* wurtzite ZnO (P63mc), Na on Zn's site next to Na on Zn's site, charge -1, spin 1/2, about Cs symmetry, nucleus: Zn with 4 O at 1.96 to 1.98 Å, 4.81 Å from the atom with the most spin, mean of 2 alike: PBEsol on HSE06 geometries (remark: another electronic state than HSE06's; the isotropic part lacks core polarization) ⁶⁷Zn Fermi contact parameter a -2.59 MHz, axial component (A∥ − A_iso)/2 of the ⁶⁷Zn hyperfine tensor 0.38 MHz
* platinum at the Mo(110)//bcc Ta(110) coincidence interphase boundary, solute coverage 1 atom per 0.63 nm², 9:8 coincidence cell, 19.5° rotation, Ta strained 1.1% and 1.1%: RPBE (remark: not checked against measurements; an idealized interface, with no sites tried inside the Ta; an atom of the conductor has entered the other material) segregation energy at the most stable site, relative to a substitutional site in bulk Mo (negative = favorable segregation) -1.32 eV
* gaseous Sn(OMe)4, name: tetramethoxotin: CCSD(T)//ωB97X-D3(BJ) (remark: not checked against measurements) vertical IE 10.33 eV, adiabatic ionisation potential (AIP) 9.43 eV, EA_adiab 1.06 eV, anion VDE 2.50 eV
* bare C54-phase TiSi2(001), surface Ti atom (bonded to 8 Si, and to Br and Ti of the adsorbate; level with the adsorbate-free surface's top heavy atom; one of 2 alike) beside intact adsorbed TiBr4, coverage 0.64 × 10¹⁴ cm⁻²: PBEsol ΔSCF on r2SCAN+rVV10 geometries (remark: its lab check passed, but had no case like this; the thin slab distorts; the surface is metastable, as it has a lower form; partly dissociated, with a bond stretched by over 18%) Ti 2p3/2 core-level shift with respect to the substrate line 0.55 eV
* SiH4* + Cl* ⟶ SiH3* + HCl* over the Si-terminated tetragonal-phase WSi2(112) slab precovered with 8.0 Cl atoms per nm², slab area 1.24 × 10⁻¹⁴ cm² per cell: RPBE//rev-vdW-DF2 (remark: the layer has a lower arrangement that the search missed; the barrier may be too high, as the path starts above the reactants' lowest state; the surface itself rearranges; the layer rearranges into a higher form than its reference, and a lower one may exist; may include a further rebuilding of the surface) ΔΔE_TS (covered − clean, each vs. gas phase) 2.43 eV
* the aqueous cleavage of the In-O bond of InCl2(H2O)-OIn(OH)2(H2O) (a cluster model of In2O3) by OH⁻, 3 further explicit waters, etchant at 1 mol/L, hydrolysis: PBE0-D3(BJ)/SMD//B3LYP-D4 (remark: this method missed its lab check; the metal has fewer neighbors than in many solids, so may react far more easily than its film; the metal may hold too few waters; ωB97M-V's barriers on metals are below measured ones; forms with a further bridge, which can be much lower, were left out) Gibbs energy of activation at 25 °C taken as the largest increase from the reactants or any preceding minimum 22.8 kJ mol⁻¹, log10 of the per-bond transition state theory rate in s⁻¹ at 25 °C in 1 M etchant 8.8
* beta-gallium sesquioxide (C2/m), Li_Ga–N_O complex, charge +2, spin 1/2, on the Ga site with 4 O at a mean 1.84 Å and the O site with 3 Ga at a mean 1.87 Å, about C1 symmetry, nucleus: Ga with 6 O at 1.91 to 2.17 Å, 3.03 Å from the atom with the most spin: PBEsol on HSE06 geometries ⁶⁹Ga quadrupolar coupling constant C_Q -14.9 MHz, net spin within the atom's Voronoi cell 0.011 electrons
* bare MgO(100) surface, ordered monolayer of the alcohol C12H26O (R-OH → RO* + H*, R = dodecyl, H* on a surface anion), areal density 4.55 nm⁻², 2-molecule supercell: r2SCAN+rVV10 on rev-vdW-DF2 geometries (remark: this kind of calculation missed its lab check; such changes were mostly too negative; protons moved, so the layer isn't quite the equation's product) surface-dipole contribution to the work function change on coating (vacuum-level step, no band bending) 0.10 eV
* α-Al2O3 (R-3c), Pt on Al's site, charge -3, Pt relaxed off the site: r2SCAN d(Pt–O) for the 4th closest O atom among the neighbours of Pt and of its initial site 2.69 Å, Pt–O bond-stretching force constant (4th closest O atom among the neighbours of Pt and of its original site) 3.1 eV/Å², d(Pt–O) for the 5th closest O atom among the neighbours of Pt and of its initial site 2.94 Å, Pt–O bond-stretching force constant (5th closest O atom among the neighbours of Pt and of its original site) 1.3 eV/Å², d(Pt–O) for the 6th closest O atom among the neighbours of Pt and of its initial site 2.98 Å, Pt–O bond-stretching force constant (6th closest O atom among the neighbours of Pt and of its original site) 0.8 eV/Å²
* aqueous oxidation of the Si-Si bond of SiH(OSiH3)(SiH3)-SiH3 (a cluster model of silicon's native oxide) by H2O2 with F⁻, multi-step oxidation pathway, 3 extra explicit waters, 1 mol L⁻¹ pre-associated etchant: PBE0-D3(BJ)/SMD//B3LYP-D4 (remark: this method missed its lab check) reactant-complex free energy at 25 °C, referenced to the free reactants 28.2 kJ mol⁻¹, Gibbs free energy of the first transition state (Si-O bond formation and H transfer) relative to the separated reactants at 25 °C 47.0 kJ mol⁻¹, ΔG(INT) vs. separated reactants (adduct, 25 °C) 46.9 kJ mol⁻¹, ΔG‡ of TS2 for Si–O formation with Si–Si cleavage, O–O cleavage and H transfer at 25 °C, measured from the separated reactants 70.5 kJ mol⁻¹, Gibbs free energy change from the separated reactants to the product complex at 25 °C -478.5 kJ mol⁻¹
* a-In-Zn-O (cation ratio In:Zn = 1:3), O atom (bonded to 1 In and 3 Zn; 3.36 Å from the defect) at interstitial H (charge +1; as a hydroxyl; nearest metals Zn at 2.3 Å, Zn at 2.5 Å, Zn at 2.5 Å, Zn at 2.5 Å and In at 2.6 Å): r2SCAN (remark: such values missed their lab check; a learned potential made the glass) nuclear quadrupole coupling constant C_Q of ¹⁷O 3.56 MHz, η_Q 0.64
* a-In-Ga-O (cation ratio In:Ga = 3:1), O atom (bonded to 4 In; 2.98 Å from the defect) at an O vacancy (charge 0; the missing O was bonded to 4 In; nearest metals In at 1.8 Å, In at 2.0 Å, In at 2.4 Å, In at 2.6 Å and In at 3.3 Å): r2SCAN (remark: not checked against measurements; a learned potential made the glass; it may ionize in a larger cell; with the core hole its sign may differ) ΔE_B(O 1s, initial state) with respect to the pristine-film O average -0.21 eV, initial-state O 1s core-level binding energy shift relative to the same atom in the defect-free structure 0.10 eV
* amorphous oxide with a metal composition of In:Ga:Zn = 5:1:6, In atom (bonded to 6 O; 3.15 Å from the defect) at interstitial H (charge -1; as H on metal; nearest metals Zn at 1.6 Å, In at 2.6 Å, Zn at 2.7 Å, Ga at 3.1 Å and Zn at 3.1 Å): r2SCAN (remark: not checked against measurements; a learned potential made the glass; usually not the lowest form at this charge; includes a lasting rearrangement of the glass; without the cell's charged background, about 0.2 eV higher per unit of positive charge; with the core hole its sign may differ) ΔE_B(In 1s, initial state) with respect to the pristine-film In average 0.04 eV, initial-state In 1s core-level binding energy shift relative to the same atom in the defect-free structure 0.04 eV
* w-aluminium nitride, Sr_Al defect, charge +2, spin 3/2, about Cs symmetry, nucleus: Sr with 5 N at 2.26 to 2.93 Å, part of the defect, 2.3 Å from the atom with the most spin: HSE06 (remark: the ground state is unsure; rough, as it's sensitive to the k-mesh; the isotropic part lacks core polarization) isotropic hyperfine interaction constant A_iso for ⁸⁷Sr -37.2 MHz, ⁸⁷Sr anisotropic hyperfine coupling b (A∥ = a + 2b) 2.97 MHz
* CH2CNCCH2(a) → CH2CNCCH(a) + H(a) on CoSi2(110)-Co/Si: RPBE//rev-vdW-DF2 activation barrier relative to the adsorbed reactant 1.04 eV
* a Si vacancy near the interface of SiO2 on 4H-SiC(11-20), 0.7 Å into the 4H-SiC from interface 2, at a site bonded to 3 C + 1 O: HSE06 (remark: one site in one model; a metastable level; the defect moves or rebonds away from this site; includes a wider rearrangement of the stack; its rebonding leaves an atom further out short of a bond; a broken-symmetry spin state; this method missed its lab check) E_opt(0 → -1) above E_V of 4H-SiC 2.16 eV, lattice relaxation energy following the vertical 0 → -1 transition 0.48 eV, E_opt(-1 → 0) above E_V of 4H-SiC 1.18 eV, lattice relaxation energy following the vertical -1 → 0 transition 0.50 eV, ΔQ between the relaxed geometries of charge states 0 and -1 1.3 amu^½ Å
* H_i in the interfacial region of Si3N4 on Si(001), z = 1.5 Å into a-Si3N4 (z = 0 at interface 2), nearest bonded atoms 1 N at q = +1 and 1 Si at q = -1: HSE06 (remark: one site in one model; the H stays a proton, with its electrons on the stack's own atoms) total spin moment in charge state 0 1 Bohr magnetons, distance from the H atom to its nearest bonded neighbor, N, in the 0 charge state 1.012 Å, IAO-based partial atomic charge on H at total charge 0 0.32 e, Hirshfeld spin population of the most spin-polarized atom, Si, charge state 0 0.52 Bohr magnetons
* intermediate of the gas-phase ligand exchange Ni(CH2CHCH2)Cp + Ga(CH3)3 → Ni(CH3)Cp + Ga(CH2CHCH2)(CH3)2, total spin 0, having both the existing and the new bonds: r2SCAN-D4//ωB97X-D3(BJ) (remark: not checked against measurements) 298 K enthalpy referenced to the isolated reactants 35.4 kJ mol⁻¹
* a-InGaZnO4, reaction In-O + NH3 → In-NH2 + H-O of one molecule with one In-O bond, one typical reaction site, bond length 2.14 Å, first shell of the attacked In: 6 O, of the leaving O: 1 Ga and 2 In at 120° and 131° to the bond: r2SCAN+rVV10 (remark: a learned potential made the glass; other bonds change too; rough, as the saddle's unstable mode wasn't resolved) zero-point correction to E_TS, with the free gas and the empty glass as reference 0.05 eV
* reaction Ru(cymene)(chd)* → Ru(cyclo[C(CH(CH2)(CH3))CHCHC(CH3)CHCH])(chd)* + H* on Ru(10-15) precovered with 5.9 CO per nm², 1.69 nm² cell, chd: 1,3-cyclohexadiene, cymene: p-cymene: harmonic transition-state theory on optB88-vdW//rev-vdW-DF2 (remark: the same calculation in rev-vdW-DF2 missed its lab check on clean surfaces' barriers; any barrier to entering the layer is left out; may be too fast, as any rise to the separated fragments isn't counted) log10 γ (reaction probability per gas-phase collision with the surface, no blocking by the layer, 300 °C) 0.0
* tantalum(III) nitride (P-62m), manganese diffusion via vacancies, substitutional on the Ta site, paired with V_Ta: r2SCAN (remark: not checked against measurements; may not be converged with the cell's size) solute–vacancy binding enthalpy at 0 K (positive when the pair is bound) -0.42 eV
* (101) face of α-cristobalite (SiO2) bearing 4.9 single silanols (≡Si–OH) per square nanometre, reaction O-InMe2* + MeNH2 → O-InMe(NHMe)* + CH4 (co-reactant's ligand exchange; following O-H* + InMe3 → O-InMe2* + CH4; the grafted In is bonded to one O and one OH of the surface), simulation box cross-sectional area: 1.63 nm2: r2SCAN+rVV10 vacuum-aligned highest occupied eigenvalue of the initial slab -6.59 eV, vacuum-aligned lowest empty level of the slab before the surface reaction -1.41 eV, change in outward dipole moment per cell from the initial surface to the transition state 0.57 e Å
* zincblende gallium monoarsenide, Au_Ga defect, charge 0, spin 1, about C3v symmetry, nucleus: As with 3 Ga at 2.43 to 2.46 Å and 1 Au at 2.53 Å, 2.53 Å from the atom with the most spin, mean of 3 alike: HSE06 (remark: the ground state is unsure; sensitive to the k-mesh) net spin within the atom's Voronoi cell 0.272 electrons, s-projected spin magnetization within the atom's PAW sphere 0.008 electrons, p-projected spin magnetization within the atom's PAW sphere 0.146 electrons, d-projected spin magnetization within the atom's PAW sphere 0.001 electrons
* diamond cubic elemental silicon, Nb_Si defect, net charge +1, off-centre Nb in the optimised geometry: r2SCAN + T-matrix (remark: not checked against measurements) f_res,min from the phonon scattering phase shifts, sharp or broad resonance 3.1 THz